Task: estimate the GGA-PBEsol result for Co2NiSi2V (No. 11) (-1% uniaxial strain parallel to [001]).
Answer: calculated VBM–CBM gap 0.00 eV